Computed values

AM05 run on trigonal Ag1 Co1 (space group P-3m1), substitutional Au on the Ag site (site 3 of 3), with 4.17% gold finished: DOS near EF (about ±0.4 eV) = 0.853 states/eV per atom, DOS spin polarization near EF = -59.02 %, cell spin magnetic moment = 37.94 μ_B, largest on-site spin moment = 1.662 μ_B
DFT (r2SCAN) run on monoclinic As1 In3 Sb2 (space group Cm), neutral Sb interstitial, 24-atom supercell finished: DOS near EF (about ±0.4 eV) = 0.350 states/eV per atom
r2SCAN+SOC run on orthorhombic Au1 Mg2 (space group Pnma), neutral Au-on-Mg antisite defect (site 1 of 2), 24-atom supercell finished: DOS near EF (about ±0.4 eV) = 0.301 states/eV per atom
DFT (r2SCAN) run on PtIn2 (space group Fm-3m), Sc substituting for In, 1 in 16 finished: DOS near EF (about ±0.4 eV) = 0.421 states/eV per atom
GAM run on monoclinic Al1 As2 In3 N2 (space group Pm), neutral As-on-In antisite defect (site 2 of 6), 32-atom supercell finished: DOS near EF (about ±0.4 eV) = 0.090 states/eV per atom
hybrid DFT (HSE06) run on cubic Co2 Ge1 Mn1 (space group Fm-3m) finished: DOS near EF (about ±0.4 eV) = 0.413 states/eV per atom, DOS spin polarization near EF = -17.78 %, largest on-site spin moment = 3.602 μ_B; vs measured: ordered moment 3.61 μB (for Mn, spin moment, neutron scattering)
r2SCAN+SOC run on triclinic N2 Zr5 (space group P-1) finished: DOS near EF (about ±0.4 eV) = 0.635 states/eV per atom
DFT (LDA) run on Sc5As4Se (space group Immm), neutral O interstitial, 30-atom cell finished: DOS near EF (about ±0.4 eV) = 0.172 states/eV per atom
N12 run on tetragonal Al2 Au4 Mn1 (space group I4/mmm), neutral Al-site vacancy, 28-atom supercell finished: DOS near EF (about ±0.4 eV) = 0.507 states/eV per atom, DOS spin polarization near EF = 2.34 %, largest on-site spin moment = 3.368 μ_B
DFT (r2SCAN) run on TaW4Ge2Si8 (space group I4/mmm), Al substituting for Si (site 2 of 4), 6.25% Al finished: DOS near EF (about ±0.4 eV) = 0.194 states/eV per atom
DFT-PBEsol run on Ca2Cu3Zn (space group Fmmm), neutral Zn vacancy, 36-atom cell finished: DOS near EF (about ±0.4 eV) = 0.459 states/eV per atom
hybrid DFT (HSE06) run on PdCo7Si2Ge2 (space group Pm), neutral Co vacancy (site 5 of 7), 24-atom cell finished: DOS near EF (about ±0.4 eV) = 0.218 states/eV per atom, DOS spin polarization near EF = 7.01 %, cell spin magnetic moment = 17.05 μ_B, largest on-site spin moment = 1.800 μ_B
BLYP run on tetragonal Mn1 Ni5 Pt4 (space group P4/m), neutral Pt-site vacancy, 30-atom supercell finished: DOS near EF (about ±0.4 eV) = 1.315 states/eV per atom, DOS spin polarization near EF = -23.36 %, cell spin magnetic moment = 23.02 μ_B, largest on-site spin moment = 3.337 μ_B
DFT-PBEsol run on tetragonal Ba1 O8 Ta5 (space group P4/m) finished: DOS near EF (about ±0.4 eV) = 0.167 states/eV per atom
r2SCAN+SOC run on tetragonal Au6 Mg1 (space group P4/mmm), substitutional Ag on the Au site (8-fold site), 1 in every 24 substituted finished: DOS near EF (about ±0.4 eV) = 0.274 states/eV per atom
hybrid DFT (HSE06) run on SrAu11Cu (space group P-1), neutral Au vacancy (next to 8 Au and 2 Cu), 26-atom cell finished: DOS near EF (about ±0.4 eV) = 0.220 states/eV per atom